We ran r2SCAN meta-GGA on Ti2IrGa8 [P4/mmm, tetragonal] and found that its theoretical density is 8.02 g/cm3, its formation energy with respect to competing phases is 61 meV atom⁻¹, its energy of cohesion is 3.93 eV per atom and its density of states at the Fermi energy is 0.40 per eV per atom.